Calculated properties

[PET-OMat-S (machine-learned potential)] CaTi2Pt2 intermetallic in I4/mmm, constrained to the CaZr2Pt2 lattice: lowest ω_opt(Γ) (< 0 if imaginary) = 92.98 cm⁻¹
[MACE-MPA-0 (machine-learned potential)] WNiSi2 (tungsten nickel silicide) in Cm: lowest ω_opt(Γ) (< 0 if imaginary) = 108.5 cm⁻¹
[PBEsol] Ga5AlSb6 (gallium aluminum antimonide) in C222: lowest ω_opt(Γ) (< 0 if imaginary) = 50.63 cm⁻¹, lattice thermal conductivity at 300 K, averaged over x, y and z = 26.20 W/m-K, isotropic average of the lattice thermal conductivity tensor at 300 K in the absence of isotopic disorder = 26.77 W/m-K
[HSE06] Ca2GeAl in Cmcm: lowest ω_opt(Γ) (< 0 if imaginary) = 106.2 cm⁻¹
[PBEsol] Ir4Mg4AlB (iridium magnesium aluminum boride) in C2/m: lowest ω_opt(Γ) (< 0 if imaginary) = 80.93 cm⁻¹
[PBEsol] BaMgRh2N2 (barium magnesium rhodium nitride) in P4/mmm, constrained to the CaMgRh2N2 lattice: lowest ω_opt(Γ) (< 0 if imaginary) = -71.50 cm⁻¹
[r2SCAN] Pt2Cu3 in R-3m, +2.4% biaxial strain in the (0001) plane, other dimensions held: lowest ω_opt(Γ) (< 0 if imaginary) = 44.19 cm⁻¹
[PBEsol] Cd4PbS5 in I4/mmm: lowest ω_opt(Γ) (< 0 if imaginary) = 35.40 cm⁻¹
[PET-OMat-S (machine-learned potential)] B7NAs6 in I-4m2: lowest ω_opt(Γ) (< 0 if imaginary) = -381.9 cm⁻¹
[r2SCAN] Ti2RuZn intermetallic in P4/mmm, +2% axial strain along [001] at fixed cross-section: lowest ω_opt(Γ) (< 0 if imaginary) = 149.9 cm⁻¹
[HISS] TiTaCu in P4/nmm, at 3 GPa: lowest ω_opt(Γ) (< 0 if imaginary) = 97.65 cm⁻¹
[r2SCAN] Ag2HgSiSe3Te in Cm, +0.75% biaxial strain in the (001) plane: lowest ω_opt(Γ) (< 0 if imaginary) = 11.12 cm⁻¹
[PET-OMat-S (machine-learned potential)] NbVCu8 in Cmmm: lowest ω_opt(Γ) (< 0 if imaginary) = 103.5 cm⁻¹
[PBEsol] ZnHfN2 (zinc hafnium nitride) in P3m1: lowest ω_opt(Γ) (< 0 if imaginary) = 87.73 cm⁻¹
[PBEsol] ZrTa2Mo intermetallic in P4/mmm: lowest ω_opt(Γ) (< 0 if imaginary) = 80.35 cm⁻¹, e-ph resistivity at 300 K (I ∥ ab) = 23.73 μΩ·cm, c-axis electron-phonon resistivity at 300 K = 34.54 μΩ·cm, λ_ep = 0.887, average distance an electron travels between collisions at 300 K = 3.118 nm
[r2SCAN] B20 RuSi, +3% uniaxial deformation along [001]: lowest ω_opt(Γ) (< 0 if imaginary) = 163.6 cm⁻¹